DFT results

We ran LAK on post-perovskite NaIrO3 (r²SCAN meta-GGA geometry, axes labelled b, c, a from longest to shortest) and found that its ρ₀λ product along a (constant mean free path approximation) is 8.40 ×10⁻¹⁶ Ω m², its product of bulk resistivity and electron mean free path for current along b, with constant mean free path is 927 ×10⁻¹⁶ Ω m², its ρ₀λ product along c (constant mean free path approximation) is 14.8 ×10⁻¹⁶ Ω m² and its ρ×λ figure of merit (constant mean free path, from the isotropic average of the conductivity tensor) is 16.0 ×10⁻¹⁶ Ω m².

We ran r2SCAN on r2SCAN+rVV10 geometries on the adsorbed product of the step MoOCl4 → MoOCl3* + Cl* on clean Co(0001) surface (1.19 nm⁻² coverage) (remark: the product may have lower forms) and found that its work function of the adsorbate-covered surface is 5.01 eV.

When an In atom (bonded to 6 O; 3.85 Å from the defect) at an O vacancy holding two H (charge 0; as two H on metals; the missing O was bonded to 1 In, 1 Ga and 1 Zn; nearest metals Zn at 2.6 Å, In at 2.6 Å, Ga at 2.7 Å, Zn at 2.9 Å and Zn at 3.2 Å) in low-density amorphous InGaZnO4 (5.53 g/cm³) is calculated with r²SCAN (remark: such values missed their lab check, which had only other elements; a learned potential made the glass), the ¹¹⁵In quadrupolar coupling constant C_Q is -218 MHz and the asymmetry parameter of the nuclear quadrupole interaction is 0.54.

When the reactant complex of the gas-phase oxidative addition RhCp(CO) + CH3OH → RhH(CH3O)Cp(CO) (2S+1 = 1) is calculated with ωB97X-D3(BJ), the O-H internuclear distance for the bond broken in going from reactants to products is 0.96 angstrom, the Mayer bond index of the O-H bond that the reaction cleaves is 0.95, the d(Rh–O) for the bond formed by the reaction is 2.19 angstrom, the Mayer bond order for the rhodium–oxygen bond established in the course of the reaction is 0.26, the d(Rh–H) for the bond formed by the reaction is 2.64 angstrom and the Mayer bond order for the rhodium–hydrogen bond established in the course of the reaction is 0.00.

When the Hf_Zr–O_i complex in m-ZrO2 (charge state +2, C1 symmetry) is calculated with RPBE at r2SCAN's lattice, the average distance between the defect O atom and 2 neighboring O atoms is 1.500 angstrom.

We ran PBE0-D3(BJ) on the gas-phase reaction HfCp(NMe2)3 + HF → HfCpF(NMe2)2 + HNMe2 (remark: not checked against measurements; the reactants first form a complex; the barrier from the reactants' complex may be much higher) and found that its single-step enthalpy barrier at 298 K from separated reactants is -52.6 kJ/mol and its activation entropy at 298 K and 1 bar for a single step, relative to separated reactants is -165 J/(mol K).

We ran ωB97X-D3(BJ) on gaseous Nb(NtBu)F3⁺ (doublet, cation of: (tert-butylimido)trifluoroniobium) and found that its Hirshfeld charge on Nb is 1.22 e, its Hirshfeld charge on the NtBu ligand is 0.32 e, its minimum Hirshfeld charge on a single F atom is -0.19 e, its most positive Hirshfeld charge on a single F atom is -0.17 e, its Hirshfeld spin population on the Nb atom is 0.12 and its Hirshfeld ρ_spin(NtBu) is 0.84.

We ran RPBE//rev-vdW-DF2 on WCl6 adsorbed on W(110) (remark: the same calculation in rev-vdW-DF2 missed its lab check; some starts fell apart, so it may be short-lived) and found that its chemisorption or physisorption energy (negative if bound) is -1.64 eV and its formation energy relative to W(s), HCl(g) and H2(g) is -2.39 eV.